Calculated properties

Te2SbAsCl2 [Cm] | GLLB-SC | calculated band gap 1.27 eV
BaAl2SnO6 [P4/mmm], at 12 GPa | BLYP | calculated band gap 0.00 eV
Au6Ge5 [C2/m], on the lattice of Au6Sn5 | HSEsol | calculated band gap 0.00 eV
TiGeO4 [I-4] | PBEsol+DMFT | calculated band gap 6.00 eV
Mn3WO6 [R-3], uniaxial strain ε = -1.5% along [11-20] | GW (G₀W₀@r²SCAN) (remark: not the ground state) | calculated band gap 2.07 eV
LaGaN2 [P3121], uniaxial strain ε = -3.6% along [0001] | TASK | calculated band gap 3.93 eV
Y3In3Si [Imm2], with the lattice vectors of La3In3Si | r²SCAN | calculated band gap 0.00 eV
Mg2ZrGeN4 [P2/m], with the lattice vectors of Mg2ZrSnN4 | EV93 | calculated band gap 0.36 eV